Calculated properties

At the DFT-PBEsol level, a single zinc adatom at an A-type step, with its square microfacet, on Ag(111) (remark: the same calculation in r2SCAN+rVV10 missed its lab check on barriers) shows an activation energy for adatom hopping on the upper terrace of 0.075 eV, an edge-diffusion activation barrier at the lower step edge (hop mechanism) of 0.332 eV, a downhill hopping barrier across the step, from the upper edge of 0.210 eV, an EES (hopping), descent saddle relative to terrace saddle of 0.132 eV, an Ea for step descent by exchange (initial state at the upper step edge) of 0.261 eV and a ΔEES for the exchange mechanism, ETS(descent) − ETS(terrace) of 0.184 eV.
At the DFT-PBEsol level, a single Mn adatom at a close-packed step on vicinal Pt(100) (remark: the same calculation in r2SCAN+rVV10 missed its lab check on barriers) shows an activation energy for adatom hopping on the upper terrace of 0.954 eV, an edge-diffusion activation barrier at the lower step edge (hop mechanism) of 0.650 eV, a downhill hopping barrier across the step, from the upper edge of 1.056 eV, an EES (hopping), descent saddle relative to terrace saddle of 0.237 eV, an Ea for step descent by exchange (initial state at the upper step edge) of 0.921 eV and a ΔEES for the exchange mechanism, ETS(descent) − ETS(terrace) of 0.102 eV.